DFT results

At the DFT-r2SCAN level, SrAlO(BO₃) [Pccn] shows an average QTAIM charge of Sr of 1.67 e, an average QTAIM charge of Al of 2.57 e, an average QTAIM charge of B of 2.40 e and an average QTAIM charge of O of -1.66 e.